Simulation summary

According to r2SCAN+rVV10, amorphous HfO$_2$ with 15.1 HCl nm⁻² adsorbed on the clean surface (1.20 nm² cell) (remark: a rebuilt layer, which a real surface needn't reach; from a provisional projection; one patch of a glass that a learned potential made) has an avg. ICOHP (O–Hf back bonds, intact), before modification, surface O binding 1 added H of -4.85 eV and a final-state average ICOHP of the unbroken back bonds to Hf of surface O atoms having 1 added H neighbors of -4.23 eV.